We ran r2SCAN+SOC on BaSrFe2O6 in Fm-3m and found that its density of states N(E) averaged over approximately EF ± 0.4 eV is 0.171 states/eV per atom, its largest local spin magnetic moment μ_spin is 3.424 Bohr magnetons, its maximum on-site orbital magnetic moment (absolute value) is 0.013 Bohr magnetons and its mixing energy relative to BaFeO3 and SrFeO3 in the Pm-3m structure is 9.995 meV atom⁻¹.
We ran GGA-PBEsol on Ce4Mn4SiGe3 in I4mm (external pressure of 20 GPa) (remark: doubtful: two programs disagree under PBEsol) and found that its density of states N(E) averaged over approximately EF ± 0.4 eV is 1.604 states/eV per atom.